{"formula": "gaseous MoCl5(OMe2)⁻", "case": "triplet, anion of: pentachloro(dimethyl ether)molybdenum", "xc": "B2GP-PLYP-D3(BJ)//ωB97X-D3(BJ)", "remark": "the singlet is spin-contaminated, so the true gap is probably about twice this", "triplet-to-singlet electronic energy change [eV]": 0.37}
{"formula": "gaseous PdOCl⁻", "case": "triplet, anion of: chlorooxopalladium", "xc": "r2SCAN-D4//ωB97X-D3(BJ)", "remark": "the singlet is spin-contaminated, so the true gap is probably about twice this", "triplet-to-singlet electronic energy change [eV]": 0.43}
{"formula": "gaseous Cp⁺", "case": "triplet, cation of: cyclopentadienyl radical", "xc": "PBE0-D3(BJ)//ωB97X-D3(BJ)", "remark": "the singlet is spin-contaminated, so the true gap is probably about twice this", "triplet-to-singlet electronic energy change [eV]": 0.20}
{"formula": "gaseous TaH", "case": "name: tantalum monohydride", "xc": "ωB97M-V//ωB97X-D3(BJ)", "remark": "the singlet is spin-contaminated, so the true gap is probably about twice this; a ground state's spin is unsure", "triplet-to-singlet electronic energy change [eV]": 0.34}
{"formula": "gaseous Te(SiMe3)⁺", "case": "triplet, cation of: (trimethylsilyl)tellurium", "xc": "PBE0-D3(BJ)//ωB97X-D3(BJ)", "remark": "the singlet is spin-contaminated, so the true gap is probably about twice this", "triplet-to-singlet electronic energy change [eV]": 0.35}
{"formula": "gaseous MoSF2", "case": "name: difluorosulfidomolybdenum", "xc": "ωB97M-V//ωB97X-D3(BJ)", "remark": "the singlet is spin-contaminated, so the true gap may differ much", "triplet-to-singlet electronic energy change [eV]": 0.19}
{"formula": "gaseous IrOI2⁻", "case": "triplet, anion of: diiodooxoiridium", "xc": "B2GP-PLYP-D3(BJ)//ωB97X-D3(BJ)", "remark": "the singlet is spin-contaminated, so the true gap is probably about twice this", "triplet-to-singlet electronic energy change [eV]": 0.23}
{"formula": "gaseous TiI⁻", "case": "triplet, anion of: titanium monoiodide", "xc": "PBE0-D3(BJ)//ωB97X-D3(BJ)", "remark": "the singlet is spin-contaminated, so the true gap is probably about twice this", "triplet-to-singlet electronic energy change [eV]": 0.50}
{"formula": "gaseous MoOBr2", "case": "name: dibromooxomolybdenum", "xc": "ωB97M-V//ωB97X-D3(BJ)", "remark": "the singlet is spin-contaminated, so the true gap is probably about twice this", "triplet-to-singlet electronic energy change [eV]": 0.28}
{"formula": "gaseous Co(CO)4⁺", "case": "triplet, cation of: tetracarbonylcobalt", "xc": "ωB97M-V//ωB97X-D3(BJ)", "remark": "a ground state's spin is unsure", "triplet-to-singlet electronic energy change [eV]": 0.43}
{"formula": "gaseous IrHCl⁺", "case": "triplet, cation of: chlorohydridoiridium", "xc": "PBE0-D3(BJ)//ωB97X-D3(BJ)", "remark": "the singlet is spin-contaminated, so the true gap is probably about twice this", "triplet-to-singlet electronic energy change [eV]": 0.28}
{"formula": "gaseous Mo(EtCp)2", "case": "name: bis(ethylcyclopentadienyl)molybdenum", "xc": "B2GP-PLYP-D3(BJ)//ωB97X-D3(BJ)", "remark": "the singlet is spin-contaminated, so the true gap is probably about twice this", "triplet-to-singlet electronic energy change [eV]": 0.26}